DFT results

G0W0@r²SCAN (with r²SCAN's spin-orbit coupling added) run on NiAs-type MgTe in P63/mmc finished: theoretical min. direct gap (G0W0, incl. SOC) = 3.16 eV, theoretical ΔE_g (direct minus fundamental, SOC-corrected G0W0) = 1.32 eV
G0W0@r²SCAN (with r²SCAN's spin-orbit coupling added) run on thortveitite-type magnesium pyroarsenate finished: theoretical min. direct gap (G0W0, incl. SOC) = 6.94 eV, theoretical ΔE_g (direct minus fundamental, SOC-corrected G0W0) = 0.00 eV
G0W0@r²SCAN (with r²SCAN's spin-orbit coupling added) run on BBa3FO4 in I4/mcm finished: theoretical min. direct gap (G0W0, incl. SOC) = 5.84 eV, theoretical ΔE_g (direct minus fundamental, SOC-corrected G0W0) = 0.13 eV
G0W0@r²SCAN (with r²SCAN's spin-orbit coupling added) run on TlF3 in R-3c finished: theoretical min. direct gap (G0W0, incl. SOC) = 4.47 eV, theoretical ΔE_g (direct minus fundamental, SOC-corrected G0W0) = 0.00 eV
G0W0@r²SCAN (with r²SCAN's spin-orbit coupling added) run on Mg3Se2Te in Cc finished: theoretical min. direct gap (G0W0, incl. SOC) = 3.99 eV, theoretical ΔE_g (direct minus fundamental, SOC-corrected G0W0) = 0.00 eV
G0W0@r²SCAN (with r²SCAN's spin-orbit coupling added) run on ZrW2O8 in P213 finished: theoretical min. direct gap (G0W0, incl. SOC) = 6.04 eV, theoretical ΔE_g (direct minus fundamental, SOC-corrected G0W0) = 0.08 eV
G0W0@r²SCAN (with r²SCAN's spin-orbit coupling added) run on BiInP2S6 in R3 finished: theoretical min. direct gap (G0W0, incl. SOC) = 2.29 eV, theoretical ΔE_g (direct minus fundamental, SOC-corrected G0W0) = 0.07 eV
G0W0@r²SCAN (with r²SCAN's spin-orbit coupling added) run on pyrochlore O3TaTl finished: theoretical min. direct gap (G0W0, incl. SOC) = 2.31 eV, theoretical ΔE_g (direct minus fundamental, SOC-corrected G0W0) = 0.92 eV